DFT results

With DFT (r2SCAN), we obtain for YPdPt2Si2 (P-3m1) a DOS(E_F) of 0.30 per eV per atom.

With r2SCAN+U+rVV10, we obtain for Cs2MoCl6 (Fm-3m) an incompressibility of 16 GPa.

With r2SCAN+U, we obtain for Hg3VTe2F6 (C2/m) an effective DOS N_v (T = 300 K) of 3.5e+20 cm⁻³, a splitting between the top valence band and the next same-spin band of 1.09 eV and an absolute VBM↑–VBM↓ separation of 1.14 eV.

Calculations on Zr2MnSi2 (C2/m) with DFT (r2SCAN) yield a mean Bader atomic volume of zirconium of 15.3 Å3, a mean Bader atomic volume of manganese of 13.6 Å3 and a mean Bader atomic volume of silicon of 20.0 Å3.

With DFT (r2SCAN), we obtain for Ba3SrSb2O9 (P-1) an elastic constant C11 of 141 GPa, an elastic constant C12 of 60.7 GPa, an elastic constant C13 of 69.7 GPa, an elastic constant C22 of 146 GPa, an elastic constant C23 of 70.1 GPa and an elastic constant C33 of 164 GPa.

With DFT (r2SCAN), we obtain for SnAs2O7 (P21/c) an elastic constant C11 of 94.3 GPa, an elastic constant C12 of 28.7 GPa, an elastic constant C13 of -1.8 GPa, an elastic constant C22 of 73.6 GPa, an elastic constant C23 of 10.0 GPa and an elastic constant C33 of 92.4 GPa.

With r2SCAN+rVV10, we obtain for C3H14FGe2InN2O7 (P-1) a number of electrons in occupied 2p states per N atom of 4.1, an occupied N 2p band centre relative to the VBM of -4.30 eV, a number of electrons in occupied 1s states per H atom of 0.6, an occupied H 1s band centre relative to the VBM of -4.91 eV, a number of electrons in occupied 5s states per In atom of 0.6 and an occupied In 5s band centre relative to the VBM of -4.63 eV.

With r2SCAN+rVV10, we obtain for Bi2CuF12 (P-1) an incompressibility of 29 GPa.

Calculations on Sc2Fe3Ga (R-3m) with DFT (r2SCAN) yield a number of electrons in occupied 4p states per Ga atom of 2.9 and an occupied Ga 4p band centre relative to E_F of -2.92 eV.

Calculations on Ni2GaTe3 (P-3m1) with r2SCAN+rVV10 yield a calculated E_gap of 0.0 eV.

With DFT (r2SCAN), we obtain for BaMgZnS3 (Cmcm) an average electron effective mass of 0.48 mₑ.

With r2SCAN+rVV10, we obtain for BaAg2SiTeS3 (P1) a number of electrons in occupied 4d states per Ag atom of 9.9, an occupied Ag 4d band centre relative to the VBM of -4.28 eV, a number of electrons in occupied 5p states per Ba atom of 6.0, an occupied Ba 5p band centre relative to the VBM of -13.65 eV, a number of electrons in occupied 3p states per Si atom of 2.3 and a number of electrons in occupied 5s states per Te atom of 1.8.

Calculations on YTiF6 (Immm) with r2SCAN+U yield a formation enthalpy of -4.0 eV per atom.

Calculations on Sc4Rh3Pd (P4/mmm) with DFT (r2SCAN) yield a formation enthalpy of -1.0 eV per atom.

With r2SCAN+U, we obtain for CsMnF4 (P4/n) an average electron effective mass of 3.90 mₑ.

Calculations on Ba2NdMoO6 (P-1) with r2SCAN+U yield a rigidity modulus of 43.7 GPa, an elastic modulus of 118 GPa, a Poisson's ratio of 0.35, a theoretical density of 6.47 g/cc, an incompressibility K of 134 GPa and a universal anisotropic index of 1.9.